[rVV10] Sn2PtS3Se3 (space group No. 8), pressurized to 3 GPa: lowest zone-center optical phonon frequency (negative if imaginary) = 58.16 cm-1
[r2SCAN+D3(BJ)] Sr2ScAuO6 (space group No. 225), at the lattice parameters of Ba2ScAuO6: lowest zone-center optical phonon frequency (negative if imaginary) = -133.7 cm-1, orientationally averaged electronic relative permittivity ε_r,∞ = 5.531, long-wavelength refractive index n_∞ averaged over polarisation directions = 2.352, refractive index difference n_e − n_o = 0.000